Computed values

Within DFT (r2SCAN), Zn7HgSeTe7 [Pm] is found to have a hole mass (harmonic mean over directions) of 0.270 m_e.

Within optB88-vdW, ordered Ga0.5Al0.5P [P-4m2] is found to have a hole mass (harmonic mean over directions) of 0.276 m_e, a shear modulus (Hill average) of 49.87 GPa, a Young's modulus (Hill average) of 123.8 GPa, an elastic constant C11 of 155.7 GPa and an elastic constant C12 of 27.53 GPa.

Mg3GeZn2O6 [P3m1] was studied in DFT-PBEsol, where its hole mass (harmonic mean over directions) equals 2.851 m_e.

glaserite NaK3S2O8 (under 5 GPa) was studied in DFT-PBEsol (remark: doubtful), where its hole mass (harmonic mean over directions) equals 3.789 m_e.

Within DFT-PBE, CuNa2ClBr2 [P3m1] is found to have a hole mass (harmonic mean over directions) of 2.245 m_e.

Within DFT-PBE, ordered Sc0.75In0.25N [Pm-3m] is found to have a hole mass (harmonic mean over directions) of 0.561 m_e.

Within LAK, WSnO5 [Pm] (remark: doubtful) is found to have a hole mass (harmonic mean over directions) of 2.198 m_e.

Within DFT (LDA), ordered Ga0.2Al0.8P [Imm2] is found to have a hole mass (harmonic mean over directions) of 0.306 m_e.

Sc5GaN6 [P-6m2] was studied in DFT-PBEsol, where its hole mass (harmonic mean over directions) equals 0.311 m_e.

Within DFT (LDA), InYF6 [P4/mmm] (remark: doubtful) is found to have a hole mass (harmonic mean over directions) of 3.280 m_e.

Within LDA (VWN), TaScO4 [P-4m2] (under 10 GPa) is found to have a hole mass (harmonic mean over directions) of 1.119 m_e.

A two-dimensional structure of GaAl2InSe6 was studied in GLLB-SC, where its hole mass (harmonic mean over directions) equals 0.529 m_e.

WMoS4 [R3m] (+1% uniaxial strain along [11-20]) was studied in PBE+D3(BJ), where its hole mass (harmonic mean over directions) equals 0.640 m_e, its energy relative to the unstrained cell equals 1.098 meV/atom and its uniaxial stress, positive in tension equals 2.161 GPa.

Within DFT-PBEsol, AuSi2N3 [Cmc21] (+1.2% biaxial strain in the (100) plane) (remark: doubtful) is found to have a hole mass (harmonic mean over directions) of 1.319 m_e.

ZrHfSrBaO6 [Pmmm] was studied in vdW-DF2 (remark: doubtful), where its hole mass (harmonic mean over directions) equals 1.328 m_e.

PbAg2GeTe4 [Ama2] ((001)-plane biaxial strain: -2.4%) was studied in optB88-vdW, where its hole mass (harmonic mean over directions) equals 0.213 m_e.

Within DFT-PBE, ScGaAlN3 [Cmmm] is found to have a hole mass (harmonic mean over directions) of 0.357 m_e and an energy relative to the I4mm order of 33.28 meV/atom.

Within DFT-PBEsol, Sr3GeSe [P3m1] (remark: doubtful) is found to have a hole mass (harmonic mean over directions) of 0.422 m_e.

Within DFT (r2SCAN), AlIn3Sc2N6 [Fmmm] (+2.25% shear, axes [010] and [001]) (remark: doubtful: the k-points may have missed a band edge, or a crossing of bands) is found to have a hole mass (harmonic mean over directions) of 0.591 m_e.

Within AM05, Sc2BiLaO6 [P-3m1] is found to have a hole mass (harmonic mean over directions) of 1.525 m_e.

MgZn3O4 [I-42m] was studied in TPSS, where its hole mass (harmonic mean over directions) equals 0.625 m_e.

Al2GaIn2P5 [R3m] was studied in DFT (r2SCAN), where its hole mass (harmonic mean over directions) equals 0.286 m_e.

Within DFT-PBE, Zr2SrBaO6 [P4/mmm] ((001)-plane biaxial strain: -1.5%) is found to have a hole mass (harmonic mean over directions) of 1.211 m_e.

Within DFT (LDA), ordered Ge0.25Si0.75O2 [P3] (under uniaxial strain of +1.6% in the [0001] direction, other dimensions fixed) is found to have a hole mass (harmonic mean over directions) of 1.803 m_e.